Calculated properties

Formula, Space group, Case, Theory, Surface energy σ [J/m2]
chalcopyrite CdGeAs2, I-42d, (102) surface, r²SCAN, 0.6
orthorhombic TiIrSi, "Pnma, No. 62", (111) facet, r²SCAN, 2.4